Computed values

Within r²SCAN+D3(BJ), a two-dimensional structure of ordered WS1.5Te0.5 (space group P2/m) (1L) is found to have a calculated Eg^dir of 1.731 eV.

Within hybrid DFT (HSE06), a two-dimensional structure of SnB2O3F2 (space group P31m) (1L) is found to have a calculated Eg^dir of 5.216 eV.